Simulation summary

Within r²SCAN ΔSCF on r²SCAN+rVV10 geometries, a surface O atom (bonded to Si, and to Hf of the adsorbate; 0.4 Å below the adsorbate-free surface's top heavy atom) beside the adsorbed product of the step Hf-O-H* + ZrCl4 → Hf-O-ZrCl3* + HCl (earlier: HfCl4 binds at O-H and loses Cl as HCl, then H2O replaces the grafted group's Cl with OH, releasing HCl (three times)) on SiO2(101) (α-cristobalite, single SiOH: 4.9 nm⁻²) (surface concentration Γ = 0.61 nm⁻²) (remark: its lab check passed, but had no case like this; the product may have lower forms) is found to have a BE(O 1s) relative to E_vac of the surface prior to adsorption (single-line experimental calibration) of 537.38 eV, an O 1s chemical shift referenced to the substrate's own O 1s line of -0.59 eV, an initial-state contribution to the O 1s core-level shift relative to the substrate peak of 0.02 eV and an O 1s final-state shift vs. the substrate line of -0.61 eV.